Task: estimate the r2SCAN result for ScRu3Al2 in #65 (remark: the magnetic order is undecided).
Answer: maximum local magnetic moment 0.20 μB, net magnetization 0.06 T, absolute spin polarisation at the Fermi level 12 % and energy change from FM to the most stable non-FM ordering 1 meV per magnetic atom

Q: What does derived from a search for surface states (r2SCAN) give for ordered Mg0.5Zn0.5BeTe2 in #10 (remark: may differ on a face or cut of like energy)?
A: The surface-to-bulk band gap ratio (semilocal DFT) is 80 %.

Task: estimate the r2SCAN result for CaRhSi(001) in #129.
Answer: electron work function 2.44 eV

Q: What does r2SCAN give for LiSiC in P-3m1?
A: The calculated density is 2.08 g/cm3, the ΔE vs. competing phases is 112 meV atom⁻¹, the E_coh is 4.76 eV/atom and the DOS at the Fermi level is 0.02 per eV per atom.

Task: estimate the r2SCAN result for Mg38HgS39 in #75.
Answer: ΔE_f -1.60 eV/atom

Q: What does r2SCAN give for the (11-1) surface of Ba2Ca3Si2N6 in C2/m?
A: The specific surface energy is 0.70 J/m².

Q: What does HSE06 give for Fe3(BO3)2 in #58?
A: The net magnetic moment μ is 0.00 μB per atom.

Task: estimate the r2SCAN result for BaTi2O5 in #62.
Answer: calculated density 4.61 g/cm3, ΔE vs. competing phases 107 meV atom⁻¹ and E_coh 6.49 eV/atom
In experiments on BaTi2O5 (monoclinic, C2), the density is 5.2 g/cm³ (single crystal).

Task: estimate the the study of a defect (r2SCAN, along one configuration coordinate) result for P replacing S (P(S)) in RbGaS2 in #15.
Answer: total Huang-Rhys (HR) factor of the defect centre 18.3

Q: What does r2SCAN give for TaIrSi in #62?
A: The ΔE_f is -0.88 eV/atom.

Task: estimate the r2SCAN result for the (121) surface of PbO in I41/a.
Answer: specific surface energy 0.30 J/m²

Q: What does r2SCAN give for the (011) surface of Tl11CuPa4F32 in Pm (remark: may be polar)?
A: The specific surface energy is 0.17 J/m².